Calculated properties

crystal  space group  case  theory  remark  result
a-In–Ga–Zn–O with cation ratio In:Ga:Zn = 3:1:1  -  O atom (bonded to 2 In and 2 Zn at 1.94 to 2.32 Å), quenched sample no. 5, free of defects  r²SCAN with semicore states  such values missed their lab check; a learned potential made the glass  ¹⁷O quadrupole coupling constant (C_Q) -1.77 MHz
InP  -  Cr dopant on an In site, μ_tot(q = 0) = 3 μB, μ_tot(q = -1) = 4 μB  HSE06 hybrid DFT  such barriers missed their lab check, and real ones can be far lower  Marcus activation energy for electron capture by the defect in charge state 0 0.18 eV; ΔEb for h⁺ capture (Marcus), initial charge state -1 0.45 eV
surface-fluorinated (-111)-oriented monoclinic HfO2 (fluorine areal density 18.3 nm⁻²)  -  surface Hf atom (bonded to 4 F and O, and to N of the adsorbate; 0.1 Å above the adsorbate-free surface's top heavy atom) beside intact adsorbed Hf(NEtMe)4, 0.76 nm⁻² coverage  r²SCAN ΔSCF on r²SCAN+rVV10 geometries  its lab check passed, but had no case like this; the surface is metastable, as it has a lower form; a bond of the surface opens; less sure for a transition metal in a compound  ΔBE_initial(Hf 4f7/2) vs. substrate peak 0.04 eV
H_i in a-In-Al-Zn-O (In:Al:Zn = 3:1:2)  -  independent structural model 6 with 154 atoms  HISS + transition-state theory with r²SCAN prefactors  a learned potential made the glass; the activation energy is too high, to judge by measurements on In-Ga-Zn oxides  log10 D (cm²/s) at 100 °C, q = +1 -16.4; log10 D (cm²/s) at 200 °C, q = +1 -13.3; log10 D (cm²/s) at 300 °C, q = +1 -11.2; log10 D (cm²/s) at 400 °C, q = +1 -9.8
OH adsorbed on C6H6-precovered Mo(321) with 1.2 C6H6 per nm²  -  supercell area of 1.67 nm²  r²SCAN+rVV10//rev-vdW-DF2  the same calculation in rev-vdW-DF2 missed its lab check on clean surfaces  reaction energy of formation from gaseous H2O and gaseous H2 -1.90 eV
the aqueous cleavage of the Si-N bond of Si(NHSiH3)(OH)2-NHSiH3 (a cluster model of silicon nitride) by F⁻ with NH4⁺  -  3 further explicit waters, etchant at 1 mol/L, its parts already together, associative path  ωB97M-V/SMD//B3LYP-D4  this method missed its lab check; the change with temperature is unreliable; ωB97M-V's Si-N barriers are far below those from measured etch rates  Δ‡G at 80 °C (greatest increase from the reactants or any preceding local minimum) 53.4 kJ/mol; log10(k_Eyring/s⁻¹) per bond at 80 °C with 1 mol/L pre-associated etchant 5.0
the reaction Ru(chd)(CO)3* → Ru(chd)(CO)2* + CO* on Ru(10-15)  -  chd: 1,3-cyclohexadiene  harmonic transition-state theory on RPBE//rev-vdW-DF2  the barrier may be far too high, as the path may not begin at the reactant's lowest pose; it probably has a faster way to split  log10(kf/s⁻¹) at 200 °C 5.1; log10(kf/s⁻¹) at 300 °C 6.3; log10(kf/s⁻¹) at 400 °C 7.1
AlClF–Cl bond-breaking step AlCl2F* → AlClF* + Cl* on Al-terminated D023-ZrAl3(110)  -  -  harmonic transition-state theory on r²SCAN+rVV10//rev-vdW-DF2  the same calculation in rev-vdW-DF2 missed its lab check on barriers  log10(kf/s⁻¹) at 200 °C 10.3; log10(kf/s⁻¹) at 300 °C 10.7; log10(kf/s⁻¹) at 400 °C 11.0; log10 of the reverse rate constant in s⁻¹ at 300 °C, per site at unit coverages 11.3; base-10 logarithm of the reactive sticking coefficient at 300 °C 0.0
free-standing (101) slab of tetragonal (P42/nmc) Hf0.5Zr0.5O2 with 6 cation layers  -  Miller indices referred to a 3.6 × 3.6 × 5.2 Å cell, Hf and Zr alternating plane by plane, unpassivated, 2 Sm on Hf sites and 1 O vacancy per 45 Å² surface cell, dopants in the central layers  PBEsol on r²SCAN+rVV10 geometries  not checked against measurements; the doped film is only metastable; includes a rearrangement of a face  Sm solution energy with bixbyite Sm2O3 as source and monoclinic HfO2 as sink -0.235 eV per Sm; absolute change in vacuum-level offset upon doping 0.45 eV
AlNi  Pm-3m, #221  I trapped at a vacancy of Ni  r²SCAN+rVV10 on rescaled r²SCAN geometries  not checked against measurements; the lowest interstitial has a host atom off its site, which may take a high barrier to reach; the small cell strains the interstitial, raising its energy  common logarithm of the vacancy content per matrix atom that puts half of the I in I–vacancy complexes at 100 °C -57.1; common logarithm of the vacancy content per matrix atom that puts half of the I in I–vacancy complexes at 400 °C -30.9; common logarithm of the vacancy content per matrix atom that puts half of the I in I–vacancy complexes at 800 °C -18.8
the gas-phase dissociation SbMe2Ph → SbMe2 + Ph  -  -  ωB97M-V//ωB97X-D3(BJ)  not checked against measurements  BDE(0 K) 2.96 eV
interstitial Ir atom in amorphous hydrogenated silicon carbonitride, a-SiCN:H, containing 21 at.% H  -  defect charge +1, EF at mid-gap, mean over cells (lowest-energy site in each)  PBEsol on r²SCAN geometries  not checked against measurements; the glass is a bond-switching model; the guest binds to a flaw of the glass in some cells  insertion energy relative to bulk Ir -0.27 eV; insertion energy relative to an isolated Ir atom -8.64 eV
amorphous GeS2  -  one CO2 molecule, at one cell's bottleneck, in a ring of 10 Ge and 10 S atoms, centred 2.76 Å from the nearest atom of the undisturbed glass, closest contact O to S 2.96 Å, at the transition state  r²SCAN+rVV10  a learned potential made the glass  net AIM charge on the molecule -0.05 e; maximum bond length in the molecule 1.171 Å; largest shift in position of a host atom 0.30 Å; energy cost of deforming the glass 0.09 eV
zinc-blende ZnS(110), with one H2S for each top Zn, a third of them split into SH and H  -  band of the wag of SH2 bonded to Zn (mixed with the rock of SH2 bonded to Zn; the 2nd highest in wavenumber of 3 such; one mode per cell) at the reacting site after the step S-H* + MoO2Cl2 → S-MoO2Cl* + HCl, 1.2 nm² cell  r²SCAN+rVV10  not checked against measurements; the product may have lower forms  infrared intensity per cell for polarization perpendicular to the surface 1.7 km/mol
α-quartz SiO2(0001) with 9.7 geminal silanols per nm²  -  etch step (*O)Si(OH)3 + H2O(g) + H2O(g) → *OH + H2O(g) + Si(OH)4(g) (H2O breaking the last Si-O back bond, with a second H2O as the proton's relay; once the site has reacted with 1 H2O), 1.44 nm² cell  HSE06-D3(BJ)//r²SCAN+rVV10  not checked against measurements  total binding energy of the two coadsorbed reactants relative to the free molecules and surface (negative if bound) -1.28 eV
Si2Cl6 adsorbed on Co/Si-terminated CoSi(100) precovered with 0.6 iPr-dad per nm²  -  1.56 nm² cell, iPr-dad: 1,4-diisopropyl-1,4-diazabutadiene  rev-vdW-DF2  this method missed its lab check on clean surfaces; an adsorbed state may be short-lived; the clean surface's cell may differ in width  E_ads − E_ads(clean surface), positive if weaker 0.14 eV
the reactant complex of the gas-phase ligand exchange Mo(CH2CHCH2)Cp(CO)2 + AlI3 → MoCpI(CO)2 + Al(CH2CHCH2)I2  -  singlet  ωB97X-D3(BJ)  -  ΔS with respect to the free reactants at 298 K and 1 bar -183.1 J/(mol K); length of the additional O-Al bond between the two reactants 1.90 Å; bond order (Mayer) of the additional O···Al bonding interaction between the reactants 0.61; Hirshfeld group charge Q of the atoms originating from the first reactant 0.30 e
ferroelectric Pca2_1 Hf0.5Zr0.5O2(001) film sandwiched between Ti-terminated TiN(111) electrodes under short-circuit conditions  -  8 cation planes thick, ordered alloy, rock-salt TiN strained to fit the film, abrupt single-domain model, polarization counted from cubic fluorite, with 1/6 O removed for each outermost cation at its top interface, at the top electrode  r²SCAN+rVV10  this method missed its lab check; a band edge is near the Fermi level in r2SCAN+rVV10, so carriers may spill into the film; includes any change in the interface's bonding  screening length λ_eff 0.055 Å
hydroxylated α-Al2O3(0001), with 15.3 bridging OH per nm²  -  surface O atom (bonded to H and 2 Al, and to Al of the adsorbate; donating 2 H bonds to O; 0.1 Å above the adsorbate-free surface's top heavy atom) beside the adsorbed product of the step O-AlEt2* + O3 → O-AlEt(CH2CH2-OOOH)* (earlier: AlEt3 monomer binds at O-H and loses Et as C2H6), coverage 0.73 per nm²  HSE06 ΔSCF on r²SCAN+rVV10 geometries  its lab check passed, but had no case like this; the product may have lower forms  O 1s BE (vs. E_vac of the adsorbate-free surface, one-point calibration to experiment) 535.80 eV; O 1s core-level shift with respect to the substrate line 1.64 eV
a-In–Ga–Zn–O with cation ratio In:Ga:Zn = 1:1:2  -  O atom (bonded to 2 Ga and 1 Zn; 3.81 Å from the defect) at an O vacancy holding one H (charge +1; as H on metal; the missing O was bonded to 1 In and 2 Zn; nearest metals Zn at 1.9 Å, Zn at 1.9 Å, In at 2.8 Å, Ga at 3.2 Å and Ga at 3.4 Å)  LAK on r²SCAN geometries  such values missed their lab check; a learned potential made the glass  ¹⁷O quadrupole coupling constant (C_Q) 5.19 MHz
clean m-ZrO2 (001) surface  -  etch step *ZrBr + HBr(g) → *ZrBr-Br + H (on 1 O), where Br is shared with Zr (HBr splitting its H-Br bond; once the site has reacted with 1 HBr), cell area 1.07 nm²  transition-state theory on HSE06-D3(BJ)//r²SCAN+rVV10  not checked against measurements; a lower path may exist; the saddle may be that of another motion; the surface is metastable, as it has a lower form  log10(k/s⁻¹) for barrier crossing from the adsorbed state at 25 °C 9.4; log10(k/s⁻¹) for barrier crossing from the adsorbed state at 250 °C 10.9; log10(k/s⁻¹) for barrier crossing from the adsorbed state at 600 °C 11.7
the reaction HCN* → CH* + N* on Si/Ti-terminated Ti5Si3(0001)  -  -  harmonic transition-state theory on r²SCAN+rVV10//rev-vdW-DF2  the same calculation in rev-vdW-DF2 missed its lab check on barriers; run without spin, with rev-vdW-DF2's change with spin added; the program warned about an electronic state  log10(kf/s⁻¹) at 200 °C -3.6; log10(kf/s⁻¹) at 300 °C -0.6; log10(kf/s⁻¹) at 400 °C 1.5; base-10 logarithm of the reactive sticking coefficient at 300 °C 0.0
gaseous W(CO)4(PMe3)  -  name: tetracarbonyl(trimethylphosphine)tungsten  ωB97X-D3(BJ)  -  Hirshfeld atomic charge of W 0.07 e; Hirshfeld q_min(CO ligand) -0.16 e; highest sum of the C and O Hirshfeld charges within one carbonyl ligand -0.05 e; sum of Hirshfeld atomic charges over the trimethylphosphine ligand 0.28 e
InGaZnO4 in the amorphous state  -  reaction In-O + NH3 → In-NH2 + H-O of one molecule with one In-O bond, at one representative 2.14 Å In–O bond, attacked In coordinated by 6 O, leaving O by 1 Ga and 2 In at 120° and 131° to that bond  r²SCAN on r²SCAN+rVV10 geometries  the same calculation in r2SCAN+rVV10 missed its lab check on reaction energies; a learned potential made the glass; other bonds change too; the search is unsure in glasses with a metal  reaction energy ΔE referenced to the isolated molecule and the bare glass, negative if favorable 1.67 eV